InGaAlN3 (P3m1), -2% (11-20) biaxial strain | PBEsol | energy relative to the unstrained cell 11.26 meV/atom | mean in-plane stress, positive in tension -7.210 GPa
ScSb2Se2S2Br (C2/m), +2% strain applied along the [010] axis | rVV10 | volume 25.9 Å³/atom